bare siloxane-terminated α-quartz SiO2(0001), reaction H2 → H* + H* (dissociative adsorption), 1.44 nm² cell; r2SCAN+rVV10 (remark: one edge is a state of the slab's back); vacuum-aligned highest occupied eigenvalue of the initial slab -8.78 eV; lowest unoccupied orbital energy of the unreacted slab on the vacuum scale -2.26 eV
(0001) face of wurtzite-structure ZnO after hydroxylation, carrying 5.6 OH bridges per nm², surface O atom (bonded to H and Zn, and to Sn of the adsorbate; donating an H bond to O; 0.6 Å above the adsorbate-free surface's top heavy atom) beside the adsorbed product of the step O-H* + Sn(iPr)(NMe2)3 → O-Sn(iPr)(NMe2)2* + HNMe2, coverage 0.92 per nm²; r2SCAN on r2SCAN+rVV10 geometries (remark: the slab has an unscreened polarization field; the product may have lower forms); initial-state Bader charge of O (no core hole) -1.32 e; O Bader charge (core-hole state, incl. hole charge) -0.86 e
4H-CSi, fluorine at an interstitial site complexed with a magnesium-for-silicon substitution, on the hexagonal site of Si, net spin 1 μB at charge -2 and 0 μB at charge -3; HISS (remark: one charge is never the lowest (negative U); the pair isn't bound at some charges; from an extrapolated curve; such barriers missed their lab check, and real ones can be far lower); classical thermal barrier for hole capture from the 1D configuration-coordinate model, starting charge state -3 1.73 eV
initially unpassivated rhodium (100) surface with sulfur adsorbed to an areal density of 3.5 atoms/nm², 1.15 nm² cell; r2SCAN+rVV10 (remark: its electronic state is in doubt); number of cleaved back bonds in the supercell 0
reaction TiCpCl3* + Si* → TiCpCl2* + SiCl* on Si/Ti-terminated Ti5Si3(0001); optB88-vdW//rev-vdW-DF2 (remark: this method puts whole depositions too far uphill; the program warned about an electronic state; an adsorbate's ring lies on the surface, and has nearly left its metal); reaction energy with each species adsorbed separately -0.94 eV
rhombohedral LiNbO3 (space group R3c), iridium-for-niobium substitution, in the growth that favours it most, with chemical potentials relative to the elements of -0.66 eV for Ir and -7.72 eV for Nb; r2SCAN with HSE06 band edges (remark: not checked against measurements); formation energy at the VBM for charge state -2 7.11 eV; E_form (E_F at midgap) 1.29 eV
zinc blende GeSi (space group F-43m), cadmium-for-silicon substitution, ordered model, charge -2; DFT (PBEsol); on-site IFC of Cd (isotropic) 8.9 eV/Å²
orthorhombic IrSi (space group Pnma), nickel diffusion via vacancies, on Ir's site, paired with a vacancy of Ir, axes b < a < c, rich limits set by the pure elements or spontaneous vacancies, ignoring other compounds; PBEsol on r2SCAN geometries (remark: the same calculation in r2SCAN missed its lab check; an upper bound; diffusion in real samples may be far faster); Q with thermal equilibrium vacancies (Ir-rich limit) 4.83 eV; Q with thermal equilibrium vacancies (Si-rich limit) 3.38 eV
intermediate complex in the ligand exchange NbI5 + Al(CH3)2Cl → NbClI4 + Al(CH3)2I in the gas phase, singlet, with both the old and the new bonds; ωB97X-D3(BJ); Al-I bond distance (bond that forms during the reaction) 2.64 Å; Al-I MBO (bond formed on reaction) 0.55
H-Ge(100) surface (2×1, 1 H on each dimer atom), etch step (*Ge)2(*GeH)Ge(OCH3) + HF(g) → (*Ge)2GeF(OCH3) + *GeH2 (HF breaking the Ge-Ge dimer bond), 1.28 nm² cell; RPBE//r2SCAN+rVV10 (remark: not checked against measurements); energy of adsorption before reaction (negative = favourable) -0.29 eV; ΔE_rxn from isolated reactants to product -0.11 eV
monoclinic ZrO2 (space group P21/c), Cl on O's site next to Ga on Zr's site, charge 0, on the O site with 3 Zr at 2.05 to 2.16 Å; r2SCAN meta-GGA (remark: such values missed their lab check); initial-state O 1s core-level binding-energy shift relative to the perfect crystal (single atom 2.1 Å from the defect center, lower value of the 2 inequivalent sites at that distance) -0.19 eV; O 1s BE shift vs. defect-free bulk in the initial-state approximation (single atom 2.1 Å from the defect centre, higher-valued of 2 environments at this distance) -0.04 eV; initial-state O 1s BE shift vs. pristine bulk (one atom, 2.3 Å from defect center) -0.23 eV; initial-state O 1s BE shift vs. pristine bulk (one atom, 2.5 Å from defect center) -0.02 eV; initial-state O 1s BE shift vs. pristine bulk (one atom, 2.7 Å from defect center) -0.56 eV; initial-state O 1s BE shift vs. pristine bulk (one atom, 3.0 Å from defect center) 0.23 eV
a-In–Ga–Zn–O with cation ratio In:Ga:Zn = 2:3:1, O atom (bonded to 1 In and 2 Ga; 3.91 Å from the defect) at interstitial H (charge +1; as a hydroxyl; nearest metals Zn at 2.3 Å, Ga at 2.6 Å, In at 2.6 Å, In at 2.7 Å and Ga at 2.9 Å); r2SCAN meta-GGA (remark: such values missed their lab check; a learned potential made the glass); ¹⁷O quadrupolar coupling constant C_Q 5.95 MHz; EFG asymmetry parameter η 0.60
reaction AlH3(N(CH3)3)* → AlH3* + N(CH3)3* on Al-terminated θ-CuAl2(001) precovered with 0.5 iPr-amd per nm², 1.83 nm² cell, iPr-amd: N,N'-diisopropylacetamidinate; rev-vdW-DF2 (remark: this method missed its lab check on clean surfaces' barriers; only an estimate, as no saddle converged); activation energy from the adsorbed reactant 0.73 eV; E_TS relative to the gas-phase reactant -0.93 eV
Al(CH3CH(CH2)CH3)2(CH2CHCH2) adsorbed on Al-terminated NiAl(100); detailed balance with unit sticking on RPBE//rev-vdW-DF2 (remark: the same calculation in rev-vdW-DF2 missed its lab check on binding energies); desorption rate constant at 200 °C, log10(k/s⁻¹) 7.1; desorption rate constant at 300 °C, log10(k/s⁻¹) 9.3; desorption rate constant at 400 °C, log10(k/s⁻¹) 10.8
bilayer of WSiGeN4 (N-Si-N-W-N-Ge-N from the bottom) in AbBcBbA BaAcAaB stacking, sites lettered from the bottom, anions in capitals; HSE06 on r2SCAN+rVV10 geometries (remark: not checked against measurements); absolute Γ-point VBM position (referenced to the vacuum above) -5.839 eV; fraction of the VBM state localized on layer 1 from the bottom 2 %; fraction of the VBM state localized on layer 2 from the bottom 98 %; E_CBM(K) − E_vac (top side) -4.210 eV; share of the CBM partial charge density in layer 1 from the bottom 100 %; share of the CBM partial charge density in layer 2 from the bottom 0.00 %
Cr-doped wurtzite GaN with Cr on 25% of cation sites, stress-free, one quasi-random Ga36Cr12N48 cell, uniform polarization reversal through the layered hexagonal structure; DFT-LDA (remark: not checked against measurements; a structure has almost no gap, so the k-mesh may be too coarse; an electronic state is unsure; a structure wasn't relaxed in its final electronic state); ferroelectric switching energy barrier 276.9 meV per formula unit; energy of the switched state relative to the initial state, with the dopant sites unchanged 0.9 meV per formula unit
reaction ScCp2Cl* → ScCpCl* + (Cp)* on Al/Sc-terminated Al3Sc(111) precovered with 15.3 Al per nm², 2.03 nm² cell; rev-vdW-DF2 (remark: this method missed its lab check on clean surfaces' barriers; the surface itself rearranges; the layer rearranges into a higher form than its reference, and a lower one may exist; only an estimate, as no saddle converged; DFT didn't follow the whole path); activation energy from the adsorbed reactant 1.13 eV; E_TS relative to the gas-phase reactant -0.56 eV
amorphous In-Ga-Zn oxide (In:Ga:Zn = 3:2:1), O atom (bonded to 2 In and 1 Ga; 2.93 Å from the defect) at an O vacancy holding one H (charge -1; as H on metal; the missing O was bonded to 4 In; nearest metals In at 1.9 Å, In at 2.1 Å, In at 2.4 Å, In at 2.9 Å and Ga at 3.5 Å); LAK on r2SCAN geometries (remark: such values missed their lab check; a learned potential made the glass; it may ionize in a larger cell; metals trap two of the electrons, and in HSE06 such forms are almost never as stable as charge +1); ¹⁷O quadrupolar coupling constant C_Q 5.04 MHz
Cu (space group Fm-3m), step along [1-12] on the (110) surface, unreconstructed, one layer high; LDA on rescaled PBEsol geometries (remark: the same calculation in r2SCAN+rVV10 missed its lab check; not converged with the slab's thickness or the k-mesh; sensitive to numerical error, as the lowest step costs so little); step line energy normalised by that of a step running along [1-10] 11.59
alpha-Al2O3 (space group R-3c), molybdenum-for-aluminum substitution, charge 0, spin 3/2, about C3 symmetry, nucleus: Mo with 6 O at 2.03 to 2.08 Å, part of the defect and with the most spin; DD-PBE0 on HSE06 geometries (remark: transition-metal guests' couplings missed their lab check; the orbital term is left out, and may be large); ⁹⁵Mo Fermi contact coupling 102 MHz; anisotropic ⁹⁵Mo hyperfine constant b (A∥ = a + 2b) -0.55 MHz
cleavage of the Si-N bond in SiF3-N(SiH3)2 (a Si3N4 model cluster) by aqueous F⁻, 4 further explicit waters, etchant at 1 mol/L, associative path; PBE0-D3(BJ)/SMD//B3LYP-D4 (remark: this method missed its lab check); Gibbs free energy of the reactant complex relative to the separated reactants at 25 °C 35.9 kJ/mol; relative free energy ΔG of the adduct IM1 at 25 °C (separated reactants taken as zero) -26.2 kJ/mol; ΔG_TS2 relative to the free reactants (Si-O bond forming, T = 25 °C) 0.8 kJ/mol; G(INT2, adduct) − G(separated reactants) at 25 °C -11.1 kJ/mol; Gibbs free energy of TS3 (3 H transfers) relative to the separated reactants at 25 °C 23.6 kJ/mol; relative free energy ΔG of the adduct INT3 at 25 °C with the separated reactants as reference -25.6 kJ/mol
hydroxylated anatase TiO2(001), with 4.7 terminal OH per nm², N atom (in C8H20N2Ti; bonded to 2 C and Ti; one of 2 alike) of the adsorbed product of the step O-H* + O-Ti(NEt2)3* → (O)2Ti(NEt2)2* + HNEt2 (earlier: Ti(NEt2)4 binds at O-H and loses NEt2 as HNEt2), coverage 0.78 per nm²; HSE06 ΔSCF on r2SCAN+rVV10 geometries (remark: not checked against measurements; the real surface's full reconstruction is left out; the product may have lower forms); core-level N 1s binding-energy shift (relative to N bonded to 2 C and Ti in gaseous Ti(NEt2)4) 0.53 eV
amorphous Ga-Zn oxide (Ga:Zn = 1:2), Ga atom (bonded to 5 O at 1.88 to 2.01 Å), defect-free, quenched sample 3; HSE06 on r2SCAN geometries (remark: such values missed their lab check; a learned potential made the glass); ⁷¹Ga quadrupole coupling constant (C_Q) 5.6 MHz
an O vacancy near the interface of SiO2 on the polar faces of 4H-SiC (model 3), 4.4 Å into the amorphous SiO2 from interface 2, the C face, (000-1), of 4H-SiC against SiO2, at a site bonded to 2 Si; HISS (remark: one site in one model; the same calculation in HSE06 missed its lab check); effective electron correlation energy, U_eff, of the defect in charge state +1 -2.06 eV
HCOOH(ads) → HCOO(ads) + H(ads) on Mo(110) at a PF3 precoverage of 3.6 nm⁻², 1.12 nm² cell; harmonic transition-state theory on rev-vdW-DF2 (remark: this method missed its lab check on clean surfaces' barriers); log10(k_f/s⁻¹) at 200 °C 7.7; log10(k_f/s⁻¹) at 300 °C 8.7; log10(k_f/s⁻¹) at 400 °C 9.4; log10 of the reverse rate constant in s⁻¹ at 300 °C, per site at unit coverages -2.0
amorphous In-Ga-O with In:Ga = 1:2, In atom (bonded to 6 O at 2.12 to 2.39 Å), defect-free, quenched sample 3; r2SCAN meta-GGA (remark: such values missed their lab check, which had only other elements; a learned potential made the glass; the sign means little, as η is near 1); ¹¹⁵In nuclear quadrupole coupling constant (C_Q) 139 MHz; EFG asymmetry parameter η 0.99
amorphous In-Zn-O with In:Zn = 1:1, O atom (neighbours In at 2.03 Å (which has 5 O), In at 2.12 Å (5 O), In at 2.20 Å (6 O); 2.98 Å from the defect) at interstitial H (charge -1; as H on metal; nearest metals In at 1.8 Å, Zn at 2.6 Å, In at 3.1 Å, Zn at 3.1 Å and Zn at 3.1 Å); r2SCAN meta-GGA (remark: not checked against measurements; a learned potential made the glass; usually not the lowest form at this charge; without the cell's charged background, about 0.2 eV higher per unit of positive charge; with the core hole its sign may differ); O 1s binding energy shift without final-state effects, relative to the O average in the defect-free film -0.64 eV; ΔE_B(O 1s, initial state) with respect to the same site in the defect-free cell -0.62 eV
fluorinated monoclinic HfO2(-111), with 18.3 F per nm², reaction HfCl3* + F* → Hf vacancy + HfFCl3(g) at a top Hf atom (originally bonded to 6 F; already out on the surface, 6.3 Å from its lattice site), in a rebuilt form of the surface, 1.31 nm² cell; rev-vdW-DF2//r2SCAN+rVV10 (remark: not checked against measurements; the surface has many rebuilt forms, and lower ones may exist; the surface is metastable, as it has a lower form); E_des(etch product) 1.87 eV
aqueous-phase H2O2 oxidation of the Si(SiH3)F2-SiH3 cluster model of Si at its Si-Si bond, 6 further explicit waters, etchant at 1 mol/L, multistep oxidation; ωB97M-V/C-PCM//B3LYP-D4 (remark: this method missed its lab check); Gibbs free energy of the reactant complex relative to the separated reactants at 25 °C 25.1 kJ/mol; Gibbs free energy of the intermediate (adduct) relative to the separated reactants at 25 °C 36.5 kJ/mol; free energy of the second transition state (formation of the Si-O bond, cleavage of the Si-Si and O-O bonds and 2 hydrogen transfers) with respect to the isolated reactants at 25 °C 73.6 kJ/mol; Gibbs free energy of the product complex relative to the separated reactants at 25 °C -531.4 kJ/mol
Si-terminated Mo3Si(110) with 14.8 F per nm² preadsorbed plus a further adsorbed F atom, 1.35 nm² cell; rev-vdW-DF2 (remark: the surface itself rearranges; the layer has a lower arrangement that the search missed; may include a further rebuilding of the surface); shortest F-Si distance (adsorbate F, surface Si) 1.69 Å; shortest F-Mo distance (adsorbate F, surface Mo) 2.28 Å
amorphous In-Ga-Zn oxide (In:Ga:Zn = 3:1:2), O atom (neighbours Zn at 1.96 Å (which has 5 O), In at 2.10 Å (6 O), In at 2.22 Å (6 O)), defect-free, quenched sample 6, 1 eV broadening, energy scale calibrated to ZnO's measured peak; r2SCAN with half a core hole (remark: not checked against measurements; a learned potential made the glass); O K-edge XANES peak height (absolute cross section, peak 1 of 4) 0.96 Mb; maximum cross-section σ_max of O K-edge absorption peak 2 of 4 0.70 Mb; O K-edge XANES peak cross-section (peak 3 of 4) 0.80 Mb; photoabsorption cross-section σ at O K-edge peak 4 of 4 0.45 Mb
GaN(0001) with an overlayer of Al2O3, Ga atom (bonded to 2 N at 1.97 to 2.00 Å, 1 O at 2.19 Å and 1 Al at 2.52 Å; 2.1 Å from the defect's centre; 0.6 Å into the GaN from the interface at the Ga face (0001) of GaN) at an N vacancy (charge +1; 1.5 Å into the GaN from the interface at the Ga face (0001) of GaN) in a stack; PBEsol ΔSCF on HSE06 geometries (remark: atoms' shifts narrowly missed their lab check; one small model of the interface; the glass has partly ordered; includes a wider rearrangement of the stack; atoms move off their sites); Ga 2p core-level shift (CLS) from the mean binding energy inside the GaN in the absence of the defect 0.35 eV; initial-state part of ΔE_B(Ga 2p) w.r.t. the mean E_B of interior sites in GaN with the defect absent 0.43 eV; total Ga 2p BE shift minus its initial-state part (ref. mean line inside defect-free GaN) -0.08 eV